Computed values

With r²SCAN, we obtain for Sr8Fe3N8 in C2/m (remark: the magnetic order is undecided) a magnetization M of 0.1 Bohr magnetons per atom.